Calculated properties

r²SCAN predicts that Ti2NbIr (P42/mmc) has a reflectivity at 450 nm of 58 %, a reflectivity at 550 nm of 64 %, a reflectivity at 633 nm of 65 % and a reflectivity at 650 nm of 64 %.
r²SCAN predicts that Ru3Rh5 (Pmm2) has a reflectivity at 450 nm of 74 %, a reflectivity at 550 nm of 74 %, a reflectivity at 633 nm of 73 % and a reflectivity at 650 nm of 73 %.
r²SCAN gives Mn2RuGe (F-43m) a reflectivity at 450 nm of 50 %, a reflectivity at 550 nm of 50 %, a reflectivity at 633 nm of 54 % and a reflectivity at 650 nm of 53 %.
r²SCAN predicts that CaZnGa4 (Cmcm) has a reflectivity at 450 nm of 72 %, a reflectivity at 550 nm of 73 %, a reflectivity at 633 nm of 75 % and a reflectivity at 650 nm of 75 %.